First-principles data

Formula; Space group; Case; Method; Vacuum work function [eV]
DyPdIn; P-62m; (11-21) surface, ending in 2 Pd over 2 Dy; r2SCAN meta-GGA; 3.6
VWP4; Cm; (001) facet, terminated by a half layer of P over P and W; r2SCAN meta-GGA; 5.0